DFT results

Q: What does r2SCAN+D3(BJ)-ATM give for tetragonal BaCuGa₃ (100) [I4mm] (4.4 Å thick film)?
A: The surface energy is 0.96 J/m².

Q: What does SevenNet-l3i5 (machine-learned potential) give for hexagonal ordered ZrSb₀.₅P₀.₅ (112̄0) [P6₃/mmc] (5.7 Å thick film)?
A: The surface energy is 1.43 J/m².